First-principles data

| compound | theory | remark | activation barrier relative to the adsorbed reactant [eV] |
|---|---|---|---|
| H-transfer step from adsorbed CH₃C(CH)CHC(CH₂)CH₃ to the Ru(101̄5) surface, CH₃C(CH)CHC(CH₂)CH₃* → CH₃C(CH)CHC(CH)CH₃* + H* | optB88-vdW//rev-vdW-DF2 | the same calculation in rev-vdW-DF2 missed its lab check | 0.32 |